With DFT-PBE, we obtain for Hf2ZrSnSe8 in P1 (remark: doubtful: the cell and its end members may not have kept one structure) a formation energy referenced to the Pc phases of HfZrSe4 and HfSnSe4 of 9.685 meV/atom.